DFT results

Task: estimate the PBEsol result for FeNiCdPb in No. 99.
Answer: enthalpy of formation 0.4 eV atom⁻¹

Task: estimate the PBEsol result for Zn2NbAsO7 in No. 12.
Answer: enthalpy of formation -1.8 eV atom⁻¹

Q: What does PBE give for GaAlO3 in R-3?
A: The enthalpy of formation is -2.4 eV atom⁻¹.

Q: What does PET-OMat-S (machine-learned potential) give for MoPtNiAl3 in No. 38?
A: The enthalpy of formation is -0.6 eV atom⁻¹.

Task: estimate the LDA result for WReS3Se in No. 156.
Answer: enthalpy of formation -0.7 eV atom⁻¹

Q: What does PET-OMAD-S+D3(BJ) (machine-learned potential) give for ZrSi4C5 in R3m?
A: The enthalpy of formation is -0.1 eV atom⁻¹.

Q: What does PBE give for CuAgO in No. 216?
A: The enthalpy of formation is 0.2 eV atom⁻¹.

Task: estimate the RPBE result for B2 NiTi in Pm-3m.
Answer: enthalpy of formation -0.3 eV atom⁻¹
Measurements on it find a formation enthalpy of -15.9 kcal/mol (CsCl type, 298 K).

Q: What does SevenNet-0 (machine-learned potential) give for Pt2GeSi in No. 26?
A: The enthalpy of formation is -0.6 eV atom⁻¹.

Task: estimate the PBE+D2 result for NbMo in No. 10.
Answer: enthalpy of formation -0.1 eV atom⁻¹

Q: What does PET-OMat-S (machine-learned potential) give for RuNi in No. 221?
A: The enthalpy of formation is 0.3 eV atom⁻¹.

Q: What does MACE-MPA-0 (machine-learned potential) give for TiNiAl2 in No. 139?
A: The enthalpy of formation is -0.3 eV atom⁻¹.

Q: What does SCAN give for CoNi2Si6 in No. 71 (remark: doubtful: it includes the strain energy of another functional's geometry)?
A: The enthalpy of formation is -0.4 eV atom⁻¹.

Task: estimate the PBEsol result for PbSn3O8 in No. 65.
Answer: enthalpy of formation -1.6 eV atom⁻¹

Q: What does AM05 give for cubic lanthanum titanium trioxide (remark: doubtful: it includes the strain energy of another functional's geometry)?
A: The enthalpy of formation is -3.4 eV atom⁻¹.

Task: estimate the r²SCAN result for Ga2NP in No. 187 (remark: doubtful: it includes the strain energy of another functional's geometry).
Answer: enthalpy of formation 0.4 eV atom⁻¹